Computed values

formula & space group & case & theory & remark & result \\
\hline
gas-phase bond cleavage in AlCl(NiPr2)⁻ yielding Al(NiPr2) + Cl⁻ & - & - & ωB97M-V//ωB97X-D3(BJ) & not checked against measurements & dissociation energy D_0 1.44 eV \\
single gas-phase pair of neutral Cr and Rb atoms & - & lowest-energy spin-unrestricted solution found & scalar-relativistic r2SCAN & - & ⟨S^2⟩ at 2 Å separation 8.89; ⟨S^2⟩ at 2.2 Å separation 8.92; ⟨S^2⟩ at 2.4 Å separation 8.93; ⟨S^2⟩ at 2.6 Å separation 8.93; ⟨S^2⟩ at 2.8 Å separation 8.95 \\
cubic NiSi2 & Fm-3m, #225 & carbon atoms inserted at random interstitial positions, c = 5.8/100 per lattice site, no phonons, direction-averaged & PBEsol + Kubo-Greenwood & not checked against measurements; many defects may have changed form on relaxing; not fully relaxed & ρ_res 114 uOhm cm; ratio of residual resistivity ρ0 to defect content 20 μΩ cm per % of sites \\
hexagonal Hf & P6_3/mmc, #194 & copper diffusion via vacancies, occupying the Hf lattice site, associated with a missing Hf atom & RPBE on r2SCAN geometries & the same calculation in r2SCAN missed its lab check on differences between solutes & Ea for diffusion, equilibrium cv 2.87 eV; diffusion activation energy at constant vacancy concentration 0.62 eV \\
short-circuited thin-film capacitor of (001)-oriented P4mm BaTiO3 contacted by the RuO2 planes of two SrRuO3(001) electrodes & - & 17 cation planes thick, ending in BaO, cubic perovskite SrRuO3 strained to fit the film, abrupt single-domain model, with Ca in place of all the outermost cations at its top interface, polarized away from the top interface & RPBE on r2SCAN+rVV10 geometries & the same calculation in HSE06 missed its lab check; sensitive to spin; a band edge is near the Fermi level in r2SCAN+rVV10, so carriers may spill into the film & electron SBH at the interface on the tail side of the polarization vector 0.86 eV; electron barrier height for polarization directed toward the interface 0.14 eV; p-type Schottky barrier with polarisation pointing away from the interface 1.03 eV; depth of the valence-band maximum below the electrode Fermi level (P toward the interface) 1.75 eV \\
InGaZnO4 with an amorphous structure & - & In atom (neighbours O at 2.14, 2.16, 2.19, 2.20 and 2.20 Å; H at 1.92 Å; nearest metal In at 3.12 Å; 1.92 Å from the defect) at an O vacancy holding one H (charge -1; as H on metal; the missing O was bonded to 3 In and 1 Ga; nearest metals In at 2.1 Å, In at 2.3 Å, Ga at 2.4 Å, In at 2.6 Å and Ga at 3.7 Å) & r2SCAN ΔSCF & not checked against measurements; a learned potential made the glass; metals trap two of the electrons, and in HSE06 such forms are almost never as stable as charge +1; without the cell's charged background, about 0.2 eV higher per unit of positive charge & In 3d XPS binding energy shift vs. the mean over In atoms in the defect-free film -0.25 eV \\
α-GeTe & - & barium replacing germanium & r2SCAN+rVV10 & - & shortest Ba–Te bond length, q = 0 3.25 Å; magnitude of the Ba displacement from its lattice site for defect charge 0 0.27 Å \\
the reaction CCCHCHCHCHCHO* → CCCHCHCHCHCO* + H* on Cu(111) & - & - & harmonic transition-state theory on RPBE//rev-vdW-DF2 & - & log10 of the forward rate constant in s⁻¹ at 200 °C 3.4; log10 of the forward rate constant in s⁻¹ at 300 °C 5.3; log10 of the forward rate constant in s⁻¹ at 400 °C 6.6; log10 of the reverse rate constant in s⁻¹ at 300 °C, per site at unit coverages 3.5 \\
Si0.5Ge0.5(100)-(2×1), with one H on each dimer atom & - & etch step (*Ge)(*GeH)(*Si)SiH + F2(g) → (*Ge)(*Si)SiHF + *GeHF (F2 breaking the Si-Ge dimer bond), at a site where one Si atom starts bonded to H at 1.49, Si at 2.36, Ge at 2.40, Ge at 2.45 Å, 1.22 nm² cell & r2SCAN+rVV10 & one random arrangement of the alloy & zero-point contribution to the reaction energy, referenced to the separated reactants and taken to the product 0.07 eV \\
the gas-phase dissociation AlEt2Cl → AlEtCl + C2H5 & - & - & r2SCAN-D4//ωB97X-D3(BJ) & not checked against measurements & BDE(0 K) 2.95 eV \\
amorphous In-Ga-Zn-O (In:Ga:Zn = 3:1:1) & - & In atom (with a share of the trapped electrons; neighbours O at 2.12, 2.23, 2.25 and 2.28 Å; H at 2.03 Å; nearest metal Ga at 2.76 Å; 1.98 Å from the defect) at an O vacancy holding one H (charge -1; as H on metal; the missing O was bonded to 3 In and 1 Ga; nearest metals Ga at 1.4 Å, In at 2.0 Å, In at 2.5 Å, In at 3.6 Å and Ga at 3.9 Å) & LAK ΔSCF on r2SCAN geometries & not checked against measurements; a learned potential made the glass; metals trap two of the electrons, and in HSE06 such forms are almost never as stable as charge +1; without the cell's charged background, about 0.2 eV higher per unit of positive charge & In 3d XPS binding energy shift vs. the mean over In atoms in the defect-free film -0.22 eV \\
HCl adsorbed on Si(111), with one OH on each top Si atom & - & coverage 0.87 per nm², intact & r2SCAN+rVV10 & not checked against measurements; partly dissociated, with a bond stretched by over 18%; an idealized termination & adsorption energy (negative if bound) -0.56 eV \\